First-principles data

crystal & system & theory & remark & E$_{B}$ for H relative to H_i 5.1 Å into GaN (E$_{F}$ at GaN VBM, E$_{B}$ > 0 bound) [eV] & ΔE$_{b}$ (positive if bound) with respect to H_i 5.1 Å deep in the GaN, E$_{F}$ at midgap(GaN) [eV] \\
\hline
N vacancy plus H close to the interface between Al$_{2}$O$_{3}$ and the (0001) face of GaN & 1.5 Å into the GaN from interface 1, the Ga face, (0001), of GaN against Al2O3 & HSE06 & one site in one model; the defect moves or rebonds away from this site; includes a wider rearrangement of the stack; the passivant doesn't stay bonded at the defect; its depth differs with its charge; not checked against measurements & 0.29 & 0.55 \\